At the r2SCAN+rVV10 level, α-SnSe in Pnma, No. 62 shows a direction-averaged hole mass mh (harmonic mean) of 0.316 m_0. As measured, it has a hole mass of 0.15 m_e (orthorhombic, distorted NaCl).
At the rVV10 level, GeSH2 in Cm (remark: doubtful: it relaxed to a cell whose proportions differ from the given one's by over 8%) shows a calculated largest energy gap near the Fermi level of 2.082 eV and a calculated occupied-unoccupied gap of 2.082 eV.